Calculated properties

crystal, space group, theory, result
orthorhombic ZrNbV2N4, Pmm2, PBEsol, density of states within about 0.2 eV of the Fermi energy 0.468 states/eV per atom; modulus of rigidity (Hill average) 183.5 GPa; Young's modulus (Voigt–Reuss–Hill average) 461.1 GPa; νH 0.256; vL (polycrystal) 8.746 km/s; vt (polycrystal) 5.006 km/s
orthorhombic CaMgAgAuZn, C222_1, r²SCAN+SOC, density of states within about 0.2 eV of the Fermi energy 0.444 states/eV per atom